First-principles data

According to DFT-PBE, a (010) film of TaWMo (about 14 Å thick (on the ordered crystal's own axes), with Ti for the outermost Mo) has a work function φ of 4.64 eV.

In the lab, the (0001) surface of Co (P63/mmc) shows a work function of 5.2 eV (single crystal, (0001) face, angle-resolved photoemission). At the DFT-PBEsol level, the (0001) alpha-cobalt surface [No. 194] (15.8 Å thick) shows a work function φ of 5.12 eV.

At the RPBE level, a neutral bismuth monovacancy (next to 2 Se and 4 Te) in a sheet of ordered BiSbSe$_{0.5}$Te$_{2.5}$ (calculated in a cell of 20 atoms) (remark: doubtful) shows a work function φ of 4.73 eV.

As measured, VO2 (P21/c) has a work function of 4.81 eV. At the DFT-PBE level, the (100) surface of rutile VO2 [P42/mnm] (6.9 Å film) shows a work function φ of 5.74 eV.

At the DFT-PBEsol level, the (110) full-Heusler AlRu$_{2}$Ta surface (8.7 Å thick) shows a work function φ of 4.67 eV.

At the hybrid DFT (HSE06) level, the (010) ordered Mg$_{0.25}$Cd$_{0.25}$Zn$_{0.5}$O surface [No. 38] (3.9 Å thick) (remark: doubtful) shows a work function φ of 5.82 eV.

According to DFT-PBE, the (110) surface of In3Sn2 [C2/m] (9.2 Å film) has a work function φ of 3.92 eV.

According to DFT (LDA), an isolated sheet of SnTiS$_{4}$ [No. 12] (3-layer slab) has a work function φ of 6.52 eV.

At the rSCAN level, an isolated sheet of ordered TaSnSe$_{2.5}$S$_{1.5}$ (remark: doubtful) shows a work function φ of 5.37 eV.

At the DFT-PBE level, the (001) surface of AlCu [C2/m] (13.0 Å film) shows a work function φ of 4.40 eV.

According to vdW-DF-cx, the (100) BiInNi$_{2}$ surface [No. 31] (6.1 Å thick) has a work function φ of 4.23 eV.

At the BLYP level, the (11$\bar{2}$0) GeBiTe$_{2}$ surface [No. 166] (4.1 Å thick) shows a work function φ of 3.74 eV.

When TiN (Fm-3m) is measured, the work function is 4.5 eV (approximate value). According to DFT-PBE, the (110) titanium nitride surface (4.5 Å thick) has a work function φ of 3.22 eV.

At the DFT (r2SCAN) level, the (001) surface of Ni3Sn4 [C2/m] (15.3 Å film) shows a work function φ of 4.39 eV.

According to DFT-PBE, the (110) TlAs surface [No. 216] (13.5 Å thick) has a work function φ of 4.61 eV.

According to PBE+D3, the (010) AlIn$_{2}$As$_{2}$Sb surface [No. 44] (6.5 Å thick) (remark: doubtful) has a work function φ of 4.52 eV.

As measured, NbN (phase not stated) has a work function of 3.92 eV. At the r2SCAN+SOC level, the (11$\bar{2}$0) WC-type niobium nitride surface (8.8 Å thick) shows a work function φ of 4.13 eV.

At the PBE+D3(BJ) level, an isolated sheet of ReMoS$_{3}$Se [No. 6] (2-layer slab) (remark: doubtful) shows a work function φ of 4.15 eV.

According to SCAN, substitutional germanium on the antimony site (site 2 of 3) in a sheet of BiSb$_{3}$Se$_{2}$Te$_{4}$ (sublattice concentration 1/6) has a work function φ of 5.21 eV.

According to DFT (LDA), the (101) surface of TiV4Si3 [I4/mcm] (4.2 Å film) has a work function φ of 4.55 eV.

According to DFT (r2SCAN), the (110) surface of Fe3CoB2 [Fmm2] (7.2 Å film) has a work function φ of 4.08 eV.

According to DFT (r2SCAN), the (10-10) surface of TaNb5N6 [P-62m] (8.9 Å film) has a work function φ of 4.13 eV.

According to DFT-PBE, the (110) surface of B2 CoAl [Pm-3m] (8.0 Å film) has a work function φ of 4.85 eV.

According to DFT (r2SCAN), the (110) VTiC$_{2}$ surface [No. 123] (12.6 Å thick) has a work function φ of 4.11 eV.

Measurements on the (110) surface of Cu (Fm-3m) find a work function of 4.48 eV (fcc, single crystal, (110) face, photoemission). According to DFT-PBEsol, the (110) copper surface (8.7 Å thick) has a work function φ of 4.46 eV.

Experiment gives HfC (Fm-3m) a work function of 3.47 eV (298 K). According to DFT-PBE, the (001) rock salt hafnium carbide surface [No. 225] (9.3 Å thick) has a work function φ of 3.92 eV.

At the DFT-PBEsol level, the (100) surface of WMoSi4 [C2/m] (15.7 Å film) shows a work function φ of 4.53 eV.

At the r2SCAN+D3(BJ)-ATM level, the (100) surface of Ti3MoSi2C6 [C2] (14.5 Å film) shows a work function φ of 3.84 eV.

At the DFT (LDA) level, substitutional antimony on the tellurium site in a sheet of InTeI (x_Sb = 25%) (remark: doubtful) shows a work function φ of 5.83 eV.

Measurements on TaSi2 (P6222) find a work function of 4.71 eV (298 K). At the DFT-PBE level, the (0001) C40 tantalum disilicide surface (6.6 Å thick) shows a work function φ of 4.38 eV.

According to DFT-PBE, the (010) WTi surface [No. 65] (9.0 Å thick) has a work function φ of 4.18 eV.

According to DFT (LDA), substitutional antimony on the germanium site in a sheet of germanium monosulfide (x_Sb = 25%) (remark: doubtful) has a work function φ of 3.92 eV.